Calculated properties

## Ti diffusion along the (11-22)[1-100] symmetric tilt grain boundary in hcp Ru
RPBE results
remark: the same calculation in r2SCAN missed its lab check
segregation energy relative to the most stable site in bulk Ru (negative = favourable): -0.27 eV

## tetragonal rutile tin dioxide, vanadium at the tin position, total spin moment of 1 μB in the +2 charge state and 0 μB in the +1 charge state
HISS results
remark: such barriers missed their lab check, and real ones can be far lower
E_b,n (classical, CC diagram, q = +2 before capture): 0.84 eV
Marcus activation energy for electron capture by the defect in charge state +2: 0.50 eV
classical thermal barrier for hole capture from the 1D configuration-coordinate model, starting charge state +1: 0.09 eV
Marcus activation energy for hole capture by the defect in charge state +1: 0.07 eV

## amorphous In-Ga-Zn oxide (In:Ga:Zn = 1:4:1), nearest metal to an H on metal at an O vacancy holding two H (charge 0)
LAK on r²SCAN geometries results
remark: such values missed their lab check; a learned potential made the glass; some sites include a lasting rearrangement of the glass
average magnitude of C_Q(⁷¹Ga) over 11 such Ga sites: 22.9 MHz
smallest magnitude of the ⁷¹Ga quadrupole coupling constant C_Q over 11 sites where the metal is Ga: 17.0 MHz
absolute ⁷¹Ga C_Q (highest of 11 sites where that metal is Ga): 28.7 MHz
1σ dispersion of the absolute quadrupole coupling constant C_Q of gallium-71 over 11 sites occupied by gallium: 4.3 MHz

## aqueous cleavage of the Si-O bond of SiF-O at a corner of the prism Si6O9, on the edge between its two triangles, whose other corners bear H (a cluster model of SiO2) by acid hydrolysis with H3O⁺, with 3 extra explicit water molecules and 1 M etchant, via an associative route
PBE0-D3(BJ)/SMD//B3LYP-D4 results
remark: this method missed its lab check; probably too high, as the hydronium must stay beside the bond
ΔG(separated reactants → product complex) at 25 °C: 33.6 kJ/mol